Calculated properties

Al3MgBa [I-4m2, tetragonal] was studied in SevenNet-0 (machine-learned potential) (remark: without LO-TO splitting), where its highest-frequency Γ mode without LO–TO splitting equals 268 1/cm. Within SevenNet-l3i5 (machine-learned potential), Zn2Au2LaCd [P-3m1, trigonal] (remark: without LO-TO splitting) is found to have a highest-frequency Γ mode without LO–TO splitting of 147 1/cm. Ni2PdRuB2 [Fmm2, orthorhombic] was studied in SevenNet-0 (machine-learned potential) (remark: without LO-TO splitting), where its highest-frequency Γ mode without LO–TO splitting equals 371 1/cm. Within DFT-r2SCAN, BiAu2Ba4P [Pmmm, orthorhombic] (remark: without LO-TO splitting) is found to have a highest-frequency Γ mode without LO–TO splitting of 146 1/cm. Within rVV10, PdNiPt2Te8 [P-1, triclinic] (remark: without LO-TO splitting) is found to have a highest-frequency Γ mode without LO–TO splitting of 193 1/cm. Zn2Pd4Sc3 [C2/m, monoclinic] was studied in DFT-PBEsol (remark: without LO-TO splitting), where its highest-frequency Γ mode without LO–TO splitting equals 249 1/cm. Within DFT-PBEsol, ZnBa2B2O6 [R-3m, rhombohedral] (remark: without LO-TO splitting) is found to have a highest-frequency Γ mode without LO–TO splitting of 1196 1/cm. InCsS2 [R-3m, rhombohedral] was studied in MACE-MPA-0 (machine-learned potential) (remark: without LO-TO splitting), where its highest-frequency Γ mode without LO–TO splitting equals 261 1/cm.